crystal, system, functional, remark, "Si 2p XPS peak position in binding energy (EF = 0, calibrated to one measured peak) [eV]"
sandwich of m-phase HfO2(010) between tungsten (110) slabs (oxygen content raised by 5.6 atoms per nm²), added Si atom (bonded to 3 O at 1.64 to 1.73 Å and 1 W at 2.68 Å; 2.0 Å into the monoclinic HfO2(010) from the electrode's outer plane) at Si on Hf's site (2.0 Å into the monoclinic HfO2(010) from the electrode's outer plane) in a stack, LAK ΔSCF on r2SCAN geometries, atoms' shifts narrowly missed their lab check; one small model of the interface; includes a wider rearrangement of the stack; the oxide's binding energies are probably too high, 101.63